Calculated properties

| crystal | system | theory | remark | gaseous product desorption energy [eV] |
|---|---|---|---|---|
| α-cristobalite SiO2(101) with 4.9 single silanols per nm² | reaction O-H* + SiH3(NSi2H6) → O-SiH2(NSi2H6)* + H2 (first ligand exchange), 1.63 nm² cell | HSE06-D3(BJ)//r2SCAN+rVV10 with a ωB97M-V cluster correction | not checked against measurements; includes a rearrangement after desorption | -0.13 |